Relaxed structures from a DFT study of Si on Al's site at the Al core of the 30° Shockley partial in AlAs (F-43m)

They can include metastable forms and reference structures, such as a clean host or a free molecule. Learned potentials proposed many of the starting structures, and made any amorphous part.

The defect in the perfect supercell (Al287As288Si, charge -1), relaxed in r2SCAN:
576
Lattice="20.8685 -19.675 0 20.8685 19.675 0 0 0 16.0646" pbc="T T T"
As 20.868 -17.214 0
Al 23.188 -16.393 -0.001
As 16.23 -13.939 0.001
Al 18.549 -13.117 0
As 11.593 -10.659 0.001
As 18.55 -10.658 -0.002
Al 13.911 -9.838 0
Al 27.828 -9.836 -0.002
As 13.911 -7.379 -0.001
Al 9.274 -6.559 0.001
Al 30.157 -6.538 0.018
As 9.274 -4.099 0
As 30.133 -4.091 0
As 37.106 -4.092 0.009
Al 4.639 -3.278 0.001
Al 11.593 -3.28 -0.001
Al 25.5 -3.275 -0.001
Al 32.447 -3.295 0.026
As 4.637 -0.818 0.001
As 25.502 -0.817 -0.001
As 39.418 -0.818 0.003
Al 0.002 0.003 0.001
Al 6.956 0.001 -0.001
Al 20.866 0.002 -0.002
Al 27.819 0.003 0.002
Al 34.781 -0.004 0.006
As 20.867 2.461 -0.001
As 27.823 2.461 0.001
As 34.779 2.454 0.002
Al 16.23 3.279 -0.001
Al 23.185 3.28 0
Al 30.142 3.277 0.002
Al 37.098 3.277 0.002
As 16.231 5.741 0
As 23.186 5.74 0.001
As 30.143 5.736 0.002
Al 18.552 6.556 0
Al 25.505 6.559 0.002
Al 32.461 6.557 0.002
As 11.589 9.013 0.003
As 18.552 9.017 0.002
As 25.505 9.018 0.002
Al 20.872 9.838 0.002
Al 27.824 9.837 0.002
As 20.869 12.297 0.004
As 27.823 12.296 0.002
Al 23.189 13.118 0.003
As 23.188 15.577 0.002
Al 18.563 16.402 0.004
Al 19.71 -16.394 2.009
As 19.71 -13.935 2.007
As 26.664 -13.936 2.006
Al 15.071 -13.118 2.009
Al 22.028 -13.115 2.006
As 15.071 -10.658 2.008
As 22.03 -10.655 2.005
As 28.982 -10.658 2.006
Al 10.434 -9.838 2.01
Al 17.39 -9.837 2.007
Al 24.348 -9.836 2.004
As 10.433 -7.379 2.009
As 17.391 -7.378 2.006
As 24.356 -7.376 2
As 31.299 -7.382 2.013
Al 12.752 -6.559 2.008
Al 19.709 -6.557 2.005
Al 26.675 -6.555 2
Al 33.596 -6.538 2.01
As 5.797 -4.099 2.009
As 12.752 -4.099 2.007
As 19.707 -4.097 2.005
As 26.662 -4.098 2.004
As 33.625 -4.091 2.018
Al 8.115 -3.279 2.008
Al 15.07 -3.279 2.006
Al 22.024 -3.277 2.005
Al 28.974 -3.272 2.016
Al 35.945 -3.27 2.018
As 1.159 -0.819 2.009
As 8.115 -0.819 2.007
As 15.07 -0.819 2.006
As 22.025 -0.818 2.006
As 28.982 -0.817 2.008
As 35.941 -0.817 2.013
Al 3.478 0.001 2.009
Al 10.433 0 2.006
Al 17.388 0.002 2.007
Al 24.343 0.003 2.008
Al 31.303 -0.008 2.008
Al 38.261 0.004 2.012
As 3.477 2.46 2.007
As 10.433 2.461 2.005
As 17.389 2.462 2.007
As 24.345 2.461 2.009
As 31.304 2.451 2.007
As 38.259 2.461 2.01
Al 5.796 3.279 2.007
Al 12.752 3.278 2.005
Al 19.707 3.28 2.008
Al 26.663 3.281 2.01
Al 33.62 3.277 2.01
As 12.752 5.74 2.006
As 19.708 5.74 2.009
As 26.664 5.74 2.01
As 33.621 5.736 2.009
Al 8.113 6.556 2.007
Al 15.066 6.569 1.999
Al 22.027 6.559 2.01
Al 28.983 6.557 2.01
As 15.063 9.041 1.995
As 22.027 9.019 2.01
As 28.983 9.017 2.01
Al 10.428 9.832 2.013
Al 17.39 9.84 2.005
Al 24.346 9.838 2.011
As 17.372 12.3 2
As 24.345 12.298 2.011
Al 19.702 13.119 2.005
Al 26.665 13.117 2.011
As 19.71 15.577 2.012
Al 22.03 16.397 2.01
As 20.868 -17.214 4.017
Al 23.187 -16.395 4.016
As 16.231 -13.935 4.017
As 23.186 -13.935 4.014
Al 18.55 -13.115 4.016
Al 25.504 -13.116 4.014
As 11.593 -10.659 4.017
As 18.55 -10.656 4.014
As 25.505 -10.657 4.013
Al 13.912 -9.838 4.016
Al 20.869 -9.836 4.013
Al 27.821 -9.838 4.015
As 13.912 -7.378 4.016
As 20.872 -7.376 4.011
As 27.823 -7.378 4.012
Al 9.273 -6.559 4.018
Al 16.231 -6.558 4.015
Al 23.191 -6.557 4.01
Al 30.136 -6.554 4.022
As 9.274 -4.099 4.016
As 16.23 -4.098 4.014
As 23.185 -4.098 4.012
As 30.141 -4.097 4.016
As 37.101 -4.096 4.02
Al 4.637 -3.279 4.017
Al 11.593 -3.279 4.015
Al 18.548 -3.277 4.014
Al 25.502 -3.277 4.014
Al 32.456 -3.274 4.027
As 4.636 -0.82 4.016
As 11.592 -0.819 4.014
As 18.547 -0.817 4.015
As 25.505 -0.819 4.014
As 32.462 -0.819 4.019
As 39.419 -0.818 4.019
Al 0.002 0.002 4.018
Al 6.955 -0.001 4.016
Al 13.911 0 4.014
Al 20.866 0.002 4.015
Al 27.822 0.003 4.017
Al 34.78 0.003 4.021
As 6.955 2.459 4.015
As 13.911 2.461 4.013
As 20.866 2.462 4.016
As 27.824 2.461 4.017
As 34.781 2.46 4.019
Al 9.273 3.278 4.014
Al 16.227 3.286 4.012
Al 23.185 3.281 4.017
Al 30.144 3.276 4.016
Al 37.099 3.281 4.018
As 9.273 5.738 4.014
As 23.185 5.74 4.018
As 30.144 5.735 4.017
As 16.225 5.75 4.01
Al 11.591 6.555 4.014
Al 18.547 6.562 4.015
Al 25.505 6.559 4.019
Al 32.462 6.557 4.018
As 11.592 9.017 4.015
As 18.544 9.023 4.015
As 25.504 9.019 4.019
Al 13.906 9.84 4.014
Al 20.866 9.84 4.016
Al 27.824 9.836 4.019
As 13.911 12.3 4.001
As 20.859 12.299 4.015
As 27.822 12.296 4.019
Al 16.229 13.122 4.017
Al 23.182 13.117 4.017
As 23.186 15.576 4.018
Al 18.553 16.4 4.019
Al 19.709 -16.394 6.025
As 19.708 -13.935 6.024
As 26.663 -13.936 6.022
Al 15.072 -13.116 6.025
Al 22.027 -13.115 6.023
As 15.072 -10.657 6.024
As 22.027 -10.656 6.022
As 28.981 -10.658 6.021
Al 10.434 -9.839 6.026
Al 17.391 -9.837 6.023
Al 24.344 -9.836 6.021
As 10.434 -7.379 6.025
As 17.392 -7.377 6.022
As 24.345 -7.377 6.02
As 31.303 -7.38 6.021
Al 12.752 -6.559 6.024
Al 19.711 -6.557 6.021
Al 26.66 -6.556 6.02
Al 33.616 -6.555 6.024
As 5.795 -4.1 6.025
As 12.752 -4.099 6.023
As 19.708 -4.098 6.021
As 26.662 -4.097 6.021
As 33.624 -4.099 6.026
Al 8.114 -3.28 6.025
Al 15.07 -3.279 6.022
Al 22.025 -3.278 6.021
Al 28.977 -3.274 6.023
Al 35.941 -3.274 6.026
As 1.159 -0.819 6.026
As 8.114 -0.82 6.024
As 15.07 -0.819 6.022
As 22.026 -0.819 6.022
As 28.982 -0.817 6.025
As 35.941 -0.818 6.027
Al 3.478 0.001 6.025
Al 10.433 -0.001 6.023
Al 17.387 0.005 6.022
Al 24.344 0.001 6.023
Al 31.299 0.003 6.027
Al 38.26 0.003 6.026
As 3.477 2.46 6.024
As 10.433 2.459 6.022
As 17.386 2.467 6.022
As 24.346 2.46 6.024
As 31.302 2.459 6.027
As 38.259 2.461 6.026
Al 5.795 3.279 6.023
Al 12.751 3.278 6.021
Al 19.706 3.283 6.023
Al 26.664 3.281 6.026
Al 33.621 3.28 6.027
As 12.751 5.739 6.021
As 19.705 5.743 6.024
As 26.665 5.739 6.026
As 33.621 5.739 6.026
Al 8.112 6.557 6.021
Al 15.067 6.562 6.022
Al 22.025 6.561 6.025
Al 28.985 6.555 6.027
As 15.067 9.024 6.022
As 22.023 9.021 6.026
As 28.984 9.015 6.026
Al 10.428 9.835 6.021
Al 17.387 9.84 6.025
Al 24.343 9.839 6.026
As 17.384 12.299 6.026
As 24.339 12.298 6.027
Al 19.705 13.119 6.027
Al 26.661 13.116 6.027
As 19.709 15.577 6.026
Al 22.029 16.397 6.026
As 20.868 -17.215 8.033
Al 23.186 -16.395 8.032
As 16.231 -13.936 8.033
As 23.186 -13.935 8.031
Al 18.549 -13.115 8.032
Al 25.504 -13.116 8.03
As 11.594 -10.659 8.034
As 18.55 -10.656 8.031
As 25.504 -10.656 8.029
Al 13.912 -9.838 8.033
Al 20.869 -9.836 8.031
Al 27.82 -9.837 8.027
As 13.912 -7.378 8.031
As 20.87 -7.377 8.03
As 27.822 -7.378 8.027
Al 9.274 -6.559 8.033
Al 16.231 -6.558 8.03
Al 23.189 -6.557 8.031
Al 30.135 -6.554 8.02
As 9.274 -4.099 8.032
As 16.23 -4.099 8.03
As 23.185 -4.098 8.029
As 30.14 -4.097 8.029
As 37.1 -4.098 8.032
Al 4.637 -3.28 8.034
Al 11.593 -3.28 8.031
Al 18.548 -3.277 8.029
Al 25.501 -3.277 8.029
Al 32.456 -3.274 8.025
As 4.636 -0.82 8.033
As 11.592 -0.819 8.031
As 18.547 -0.817 8.029
As 25.504 -0.819 8.032
As 32.462 -0.819 8.035
As 39.418 -0.818 8.034
Al 0.001 0.002 8.034
Al 6.955 -0.001 8.032
Al 13.911 0 8.03
Al 20.866 0.001 8.03
Al 27.821 0.003 8.032
Al 34.78 0.003 8.033
As 6.954 2.459 8.031
As 13.911 2.46 8.029
As 20.866 2.461 8.03
As 27.824 2.46 8.034
As 34.781 2.46 8.035
Al 9.273 3.277 8.03
Al 16.227 3.285 8.032
Al 23.185 3.28 8.031
Al 30.144 3.274 8.038
Al 37.099 3.281 8.034
As 9.272 5.738 8.029
As 16.225 5.748 8.034
As 23.185 5.74 8.032
As 30.144 5.734 8.036
Al 11.59 6.554 8.028
Al 18.547 6.561 8.033
Al 25.505 6.559 8.034
Al 32.462 6.557 8.035
As 11.591 9.015 8.027
As 18.544 9.021 8.034
As 25.504 9.018 8.033
Al 13.905 9.838 8.031
Al 20.865 9.839 8.035
Al 27.824 9.836 8.034
As 13.908 12.298 8.047
As 20.856 12.298 8.039
As 27.823 12.296 8.033
Al 16.227 13.121 8.034
Al 23.18 13.117 8.037
As 23.186 15.576 8.034
Al 18.552 16.399 8.033
Al 19.709 -16.394 10.041
As 19.709 -13.935 10.04
As 26.663 -13.936 10.037
Al 15.071 -13.118 10.042
Al 22.028 -13.115 10.039
As 15.071 -10.659 10.041
As 22.029 -10.655 10.039
As 28.98 -10.658 10.034
Al 10.434 -9.838 10.042
Al 17.39 -9.838 10.04
Al 24.347 -9.836 10.038
As 10.433 -7.379 10.041
As 17.39 -7.378 10.039
As 24.353 -7.376 10.04
As 31.296 -7.383 10.028
Al 12.752 -6.559 10.04
Al 19.709 -6.557 10.038
Al 26.671 -6.555 10.039
Al 33.592 -6.54 10.038
As 5.796 -4.099 10.041
As 12.752 -4.099 10.039
As 19.707 -4.098 10.037
As 26.661 -4.098 10.038
As 33.624 -4.093 10.034
Al 8.115 -3.28 10.04
Al 15.07 -3.28 10.038
Al 22.024 -3.277 10.037
Al 28.973 -3.273 10.03
Al 35.944 -3.272 10.035
As 1.158 -0.82 10.042
As 8.114 -0.819 10.04
As 15.07 -0.82 10.037
As 22.025 -0.818 10.038
As 28.982 -0.818 10.042
As 35.941 -0.818 10.042
Al 3.477 0 10.041
Al 10.433 0 10.039
Al 17.388 0.001 10.037
Al 24.343 0.002 10.039
Al 31.303 -0.011 10.048
Al 38.261 0.003 10.041
As 31.305 2.449 10.047
As 3.477 2.46 10.04
As 10.433 2.46 10.038
As 17.389 2.461 10.037
As 24.344 2.461 10.04
As 38.259 2.46 10.042
Al 5.795 3.279 10.039
Al 12.752 3.277 10.037
Al 19.707 3.28 10.039
Al 26.663 3.281 10.041
Al 33.621 3.276 10.044
As 12.752 5.739 10.036
As 19.708 5.74 10.039
As 26.664 5.739 10.042
As 33.621 5.735 10.043
Al 8.112 6.556 10.036
Al 15.066 6.566 10.044
Al 22.027 6.559 10.04
Al 28.983 6.557 10.043
As 15.063 9.036 10.049
As 22.026 9.018 10.04
As 28.983 9.016 10.042
Al 10.427 9.831 10.03
Al 17.389 9.837 10.045
Al 24.346 9.838 10.042
As 24.344 12.297 10.041
Al 19.698 13.118 10.05
Al 26.664 13.116 10.041
As 19.708 15.576 10.041
Al 22.029 16.396 10.042
As 17.367 12.297 10.053
As 20.868 -17.214 12.049
Al 23.188 -16.393 12.048
As 16.23 -13.939 12.05
As 23.188 -13.934 12.047
Al 18.549 -13.117 12.049
Al 25.507 -13.114 12.046
As 11.593 -10.659 12.05
As 18.549 -10.658 12.047
As 25.51 -10.653 12.046
Al 13.912 -9.838 12.049
Al 20.868 -9.837 12.046
Al 27.827 -9.835 12.042
As 13.912 -7.379 12.048
As 20.87 -7.377 12.046
Al 9.274 -6.559 12.049
Al 16.23 -6.559 12.047
Al 23.188 -6.556 12.045
Al 30.152 -6.539 12.021
As 9.274 -4.099 12.048
As 16.23 -4.099 12.046
As 23.184 -4.097 12.045
As 30.131 -4.092 12.045
As 37.104 -4.093 12.044
Al 4.638 -3.279 12.049
Al 11.593 -3.28 12.047
Al 18.547 -3.278 12.046
Al 25.5 -3.276 12.045
Al 32.447 -3.3 12.028
As 4.637 -0.819 12.049
As 11.592 -0.82 12.046
As 18.547 -0.818 12.046
As 25.502 -0.818 12.047
Al 6.956 0 12.048
Al 13.911 -0.001 12.046
Al 20.866 0.001 12.046
Al 27.819 0.003 12.048
Al 34.781 -0.006 12.05
As 6.955 2.461 12.047
As 13.911 2.459 12.045
As 20.867 2.461 12.047
As 27.823 2.461 12.05
Al 9.273 3.278 12.046
Al 16.23 3.278 12.045
Al 23.185 3.28 12.048
As 9.272 5.74 12.044
As 16.231 5.74 12.045
As 23.186 5.739 12.048
Al 11.592 6.546 12.044
Al 18.551 6.555 12.048
Al 25.505 6.559 12.05
As 11.589 9.011 12.038
As 18.551 9.016 12.048
As 25.505 9.018 12.05
Al 20.871 9.836 12.049
As 20.867 12.296 12.049
As 27.823 12.296 12.05
Al 23.188 13.117 12.05
As 23.187 15.576 12.05
As 27.841 -7.376 12.053
As 32.467 -0.842 12.063
As 39.417 -0.818 12.05
Al 0.002 0.002 12.051
As 34.779 2.452 12.053
Al 30.142 3.276 12.051
Al 37.098 3.276 12.05
As 30.143 5.735 12.051
Al 32.461 6.557 12.051
Al 13.899 9.817 12.068
Al 27.824 9.837 12.05
As 13.88 12.317 12.1
Al 16.243 13.134 12.074
Al 18.561 16.401 12.05
As 31.361 -7.354 14.049
Al 19.705 -16.399 14.057
As 19.707 -13.939 14.056
As 26.672 -13.926 14.054
Al 15.07 -13.118 14.058
Al 22.026 -13.117 14.055
As 15.071 -10.659 14.057
As 22.029 -10.657 14.054
As 28.998 -10.636 14.052
Al 10.434 -9.838 14.058
Al 17.389 -9.838 14.055
Al 24.347 -9.836 14.053
As 10.433 -7.379 14.057
As 17.39 -7.378 14.055
As 24.351 -7.376 14.053
Al 12.752 -6.559 14.056
Al 19.709 -6.557 14.054
Al 26.666 -6.553 14.052
Si 33.62 -6.556 14.057
As 33.62 -4.163 14.06
As 5.796 -4.099 14.057
As 12.752 -4.099 14.055
As 19.707 -4.098 14.054
As 26.66 -4.096 14.053
Al 8.115 -3.28 14.057
Al 15.07 -3.279 14.055
Al 22.024 -3.277 14.053
Al 28.971 -3.27 14.055
Al 35.965 -3.299 14.059
As 1.161 -0.817 14.058
As 8.114 -0.82 14.056
As 15.07 -0.819 14.054
As 22.025 -0.818 14.054
As 28.979 -0.816 14.057
As 35.926 -0.841 14.06
Al 3.481 0.004 14.057
Al 10.433 -0.001 14.055
Al 17.388 0.001 14.054
Al 24.342 0.002 14.056
Al 31.298 -0.004 14.06
Al 38.253 -0.01 14.059
As 3.481 2.464 14.056
As 10.433 2.46 14.054
As 17.389 2.462 14.054
As 24.344 2.461 14.056
As 31.302 2.453 14.059
As 38.253 2.45 14.058
Al 5.8 3.285 14.055
Al 12.752 3.275 14.054
Al 19.708 3.279 14.055
Al 26.663 3.281 14.058
Al 33.62 3.277 14.059
As 12.752 5.736 14.053
As 19.709 5.739 14.056
As 26.664 5.739 14.058
As 33.621 5.735 14.059
Al 15.072 6.546 14.054
Al 8.123 6.568 14.053
Al 22.028 6.559 14.057
Al 28.983 6.557 14.059
As 15.08 9.011 14.055
As 22.028 9.018 14.058
As 28.983 9.016 14.059
Al 10.46 9.822 14.052
Al 17.4 9.831 14.057
Al 24.347 9.838 14.059
As 17.401 12.292 14.058
As 24.345 12.297 14.059
Al 19.722 13.121 14.059
Al 26.665 13.116 14.058
As 19.712 15.578 14.059
Al 22.033 16.399 14.059
As 27.846 -7.375 16.048
Al 13.9 9.822 16.039
As 13.886 12.321 16.012
Al 16.247 13.135 16.045
As 23.189 -13.933 16.062
Al 25.508 -13.114 16.062
As 25.51 -10.653 16.06
Al 20.868 -9.836 16.062
As 20.87 -7.377 16.061
Al 16.23 -6.558 16.063
Al 23.188 -6.557 16.061
As 16.23 -4.099 16.062
As 23.185 -4.097 16.061
Al 18.547 -3.278 16.062
As 11.592 -0.819 16.063
As 18.547 -0.818 16.063
As 32.467 -0.838 16.058
Al 13.911 -0.001 16.062
As 6.955 2.461 16.063
As 13.912 2.46 16.062
Al 9.274 3.278 16.062
As 9.273 5.741 16.062
Al 11.592 6.547 16.062
